Calculated properties

We ran r2SCAN+U on Ti$_2$DyNaO$_6$(211) in Imm2 and found that its surface energy σ is 1.22 J m-2.
When the (105) surface of Li2Sr3Sc2O5S2 in I4/mmm is calculated with DFT (r2SCAN) (remark: may be polar), the surface energy σ is 1.08 J m-2.
When the (102) surface of TiO(SO4)·H2O in P212121 is calculated with r2SCAN+rVV10, the surface energy σ is 0.60 J m-2.
We ran r2SCAN+rVV10 on SiTeS(20-1) in C2/m and found that its surface energy σ is 0.14 J m-2.
When BeCs$_2$O$_2$(010) in P2$_1$/c is calculated with DFT (r2SCAN), the surface energy σ is 0.20 J m-2.
When CoFe$_6$Ge(0001) in R-3m is calculated with DFT (r2SCAN), the surface energy σ is 2.00 J m-2.
We ran DFT (r2SCAN) on IrFeO$_4$(100) in I4$_1$md and found that its surface energy σ is 1.20 J m-2.
We ran DFT (r2SCAN) on LiSbS(101) in P4/nmm and found that its surface energy σ is 0.24 J m-2.
When Ga$_4$Co$_2$Er$_3$(10-11) in P-6 is calculated with DFT (r2SCAN), the surface energy σ is 1.49 J m-2.
When Bi$_2$La$_2$Ca(201) in P4/mbm is calculated with DFT (r2SCAN), the surface energy σ is 0.75 J m-2.
We ran r2SCAN+rVV10 on InScSe$_2$(0001) in R-3m and found that its surface energy σ is 0.24 J m-2.
We ran DFT (r2SCAN) on Ni$_2$Mn(100) in P4/mmm and found that its surface energy σ is 2.35 J m-2.
When FeSbO$_3$(102) in Pnma is calculated with r2SCAN+U (remark: perhaps lowered by a distortion), the surface energy σ is 0.24 J m-2.
When TlO$_2$H(010) in Pmn2$_1$ is calculated with DFT (r2SCAN), the surface energy σ is 0.66 J m-2.
When RhTbO$_3$(210) in Pnma is calculated with r2SCAN+U, the surface energy σ is 2.06 J m-2.
When BiAuBa$_2$(331) in Fm-3m is calculated with DFT (r2SCAN), the surface energy σ is 0.46 J m-2.